Calculated properties

C dangling bond back-bonded to three C atoms near the SiO2/diamond(111) interface, 0.9 Å into the diamond from interface 1, Fermi level at the VBM of diamond, against H2 molecules by DFT (r2SCAN) (remark: one site in one model; not checked against measurements) → formation energy in charge state +1, referenced to the H-passivated site 2.50 eV, formation energy in charge state 0, referenced to the H-passivated site 2.11 eV, formation energy in charge state -1, referenced to the H-passivated site 4.79 eV